Task: estimate the PET-MAD-S 1.6 (machine-learned potential) result for AgPd2Zn (Fm-3m, No. 225) (Fm-3m starting geometry).
Answer: ΔE_f -0.33 eV/atom